DFT results

r²SCAN+rVV10 predicts that Cl/Si(111), coverage 3.9 Cl nm⁻², adsorbed on the clean 2×2 adatom/rest-atom reconstruction (1.53 nm² surface cell) (remark: this method missed its lab check on level shifts) has a vacuum-level shift ΔE_vac from the unmodified surface, with the slab-interior potential as reference of 0.47 eV.
rev-vdW-DF2//r²SCAN+rVV10 gives an otherwise bare Y₂O₃(111) slab in the bixbyite structure carrying 9.3 adsorbed HCl per nm² (1.94 nm² surface cell) (remark: a rebuilt layer, which a real surface needn't reach) a vacuum-level shift ΔE_vac from the unmodified surface, with the slab-interior potential as reference of 1.36 eV.
HSE06//r²SCAN+rVV10 predicts that GaAs (110) surface, bare before adsorption, with 4.4 × 10¹⁴ F atoms/cm² adsorbed (1.35 nm² surface cell) (remark: a rebuilt layer, which a real surface needn't reach; r2SCAN+rVV10 missed its lab check on level shifts) has a vacuum-level shift ΔE_vac from the unmodified surface, with the slab-interior potential as reference of 0.96 eV.
RPBE//r²SCAN+rVV10 predicts that SrO-terminated tetragonal SrTiO₃(001), hydroxylated and reconstructed, with bridging OH (two Sr each) and lattice OH, and Br in place of 1.7 OH per nm² (1.21 nm² surface cell) has a vacuum-level shift ΔE_vac from the unmodified surface, with the slab-interior potential as reference of 1.56 eV.
HSE06//r²SCAN+rVV10 gives MgO(111) after fluorination, with 13.1 bridging F/nm², plus 1.1 HF/nm² adsorbed (0.92 nm² surface cell) a vacuum-level shift ΔE_vac from the unmodified surface, with the slab-interior potential as reference of 0.81 eV.